First-principles data

compound, symmetry, method, theoretical least direct gap [eV], theoretical band gap with spin-orbit coupling [eV]
CsRbUCl6, P-31c, r2SCAN+U, 1.92, 1.56